{"formula": "Ta2Rh3Au", "sg": "Pm", "xc": "DFT-r2SCAN", "density of states within about 0.4 eV of the Fermi level [states/eV per atom]": 0.612, "highest zone-centre vibration of the computed cell [cm⁻¹]": 236.9, "energy of mixing from TaRh2 and TaAu2 in the Cmcm structure [meV/atom]": -11.65}
{"formula": "monoclinic Cr2Ta2C3", "sg": "#12", "xc": "PET-OMat-S (machine-learned potential)", "volume [Å³/atom]": 11.0}
{"formula": "trigonal Ta3W2Mo", "sg": "#156", "xc": "DFT-r2SCAN", "density of states within about 0.2 eV of the Fermi level [states/eV per atom]": 0.768, "Drude plasma energy (mean over directions) [eV]": 7.205, "Drude plasma energy (in the basal plane) [eV]": 7.349, "Drude plasma energy (along c) [eV]": 6.908, "resistivity times mean free path, ρλ (mean over directions) [10⁻¹⁶ Ω m²]": 7.057, "resistivity times mean free path, ρλ (in the basal plane) [10⁻¹⁶ Ω m²]": 6.754}
{"formula": "hexagonal Zr4B2SbS", "sg": "#187", "xc": "DFT-HSE06", "density of states within about 0.2 eV of the Fermi level [states/eV per atom]": 0.318}
{"formula": "Al4AsSe3", "sg": "I4/mmm", "xc": "SevenNet-0 (machine-learned potential)", "remark": "without LO-TO splitting", "top optical phonon [cm-1]": 198}
{"formula": "cubic Cu3AsS4", "sg": "#215", "case": "uniaxial strain ε = +2% along [110]", "xc": "DFT-PBEsol", "density of states within about 0.2 eV of the Fermi level [states/eV per atom]": 0.326, "energy relative to the unstrained cell [meV/atom]": 1.673, "uniaxial stress, positive in tension [GPa]": 1.505}
{"formula": "rhombohedral ordered Ti3W0.5Mo0.5C2", "sg": "#160", "xc": "DFT-r2SCAN", "resistivity from phonons at 300 K (in the basal plane) [μΩ cm]": 45.83, "resistivity from phonons at 300 K (along c) [μΩ cm]": 66.09, "electron-phonon coupling constant λ": 0.604, "electrons' mean free path at 300 K [nm]": 2.745}
{"formula": "orthorhombic Cu2HgZrSe2Te2", "sg": "#42", "xc": "PET-OMAD-S (machine-learned potential)", "lowest optical phonon at the zone centre (negative if imaginary) [cm⁻¹]": 26.12}
{"formula": "triclinic ordered SnS1.5Se0.5", "sg": "#2", "case": "(100) biaxial strain, ε = +1.6%", "xc": "PBE0", "calculated smallest direct gap [eV]": 2.289}
{"formula": "rhombohedral CsRb2BiF6", "sg": "#146", "xc": "SevenNet-0 (machine-learned potential)", "shear modulus (Hill average) [GPa]": 9.98, "Young's modulus (Hill average) [GPa]": 26.33, "elastic constant C11 [GPa]": 42.45, "elastic constant C12 [GPa]": 22.41, "elastic constant C13 [GPa]": 17.16, "elastic constant C33 [GPa]": 27.83}
{"formula": "monoclinic In3Ga3Sb2P4", "sg": "#8", "case": "(001) biaxial strain, ε = -1.6%", "xc": "DFT-r2SCAN", "energy relative to the unstrained cell [meV/atom]": 5.025, "mean in-plane stress, positive in tension [GPa]": -2.015}
{"formula": "trigonal CsGeSbI6", "sg": "#149", "xc": "DFT (LDA)", "remark": "doubtful: it relaxed to a cell whose proportions differ from the given one's by over 8%; without LO-TO splitting", "top optical phonon [cm-1]": 169}